DFT results

Zr2TiVN4 (R3m), (11-20) surface, 6.2 Å film by r²SCAN → density of states within about 0.2 eV of the Fermi level 0.505 states/eV per atom